Computed values

| Crystal | Case | Theory | Remark | Trap energy above the monoclinic HfO2 valence band, 0/-1 transition [eV] |
|---|---|---|---|---|
| Hf on Si's site near the interface of monoclinic HfO2(001) on amorphous SiO2 | z = 1.6 Å into a-SiO2 (z = 0 at interface 2), bonding neighbors: 4 O | HISS | one site in one model; includes a wider rearrangement of the stack; the same calculation in HSE06 missed its lab check | 6.31 |